monoclinic Al2InN5Sc2 (C2/m) by evGW@r2SCAN => calculated Eg 3.5 eV
cubic GeIrV (F-43m) by rSCAN => calculated Eg 0.5 eV